DFT results

HSE06 on r2SCAN geometries predicts that GaSb (No. 216) (equitriaxial tensile stress state) (remark: not checked against measurements) has an ideal isotropic tensile strength (estimated at the strain where the r2SCAN stress peaks) of 8.10 GPa. RPBE predicts that Al3Sc (Pm-3m) (L12 structure, in hydrostatic tension) (remark: not checked against measurements; in r2SCAN an instability sets in before the peak) has a theoretical strength in hydrostatic tension at the first true-stress peak of 13.4 GPa and a mean linear strain ε_eng at σ_peak of 16 %.